compound	symmetry	functional	formation enthalpy [eV atom⁻¹]
monoclinic C16H14O4	Cc, #9	r2SCAN+rVV10	-0.20
orthorhombic La3GeC	Pmc2_1, #26	DFT (r2SCAN)	-0.50
Fe2CrGe	I4/mmm	DFT (r2SCAN)	0.06
monoclinic KCuCrCl6	C2, #5	r2SCAN+U+rVV10	-1.37
MgNiCuSn	F-43m	DFT (r2SCAN)	-0.14
Ba2Mg16Ag	R3m	DFT (r2SCAN)	-0.06
orthorhombic CoNiIr	Imm2, #44	DFT (r2SCAN)	0.04
orthorhombic LiTlNpSe3	Cmcm, #63	r2SCAN+rVV10	-1.28
tetragonal CoSi4	I4/mmm, #139	DFT (r2SCAN)	-0.11
orthorhombic CsK2LiI4	Cmcm, #63	r2SCAN+rVV10	-1.63
CeRh2O5	Pnma	DFT (r2SCAN)	-1.96
InBi2	I4/mmm	r2SCAN+rVV10	0.11
orthorhombic Sr7SnN6	Pbcn, #60	DFT (r2SCAN)	-0.69
Sr2Ir4ZnSn3	P-4m2	DFT (r2SCAN)	-0.48
orthorhombic LaMn2GeC	Cmcm, #63	DFT (r2SCAN)	-0.39
rhombohedral Sr4N2HI	R-3m, #166	DFT (r2SCAN)	-1.02
tetragonal NbIr2	I4_1/amd, #141	DFT (r2SCAN)	-0.64
orthorhombic Cu5AgAu6	Immm, #71	DFT (r2SCAN)	-0.04
monoclinic Tl3LaO6	P2_1/m, #11	DFT (r2SCAN)	-1.49
tetragonal CaCoNiAs2	I-4m2, #119	DFT (r2SCAN)	-0.66
tetragonal LaRhAl3	I4mm, #107	DFT (r2SCAN)	-0.73
orthorhombic TbOsB4	Pbam, #55	DFT (r2SCAN)	-0.64
Sr5La6Ta4O24	C2/c	DFT (r2SCAN)	-3.47
orthorhombic Mn2Co3Ge	Cmmm, #65	DFT (r2SCAN)	-0.18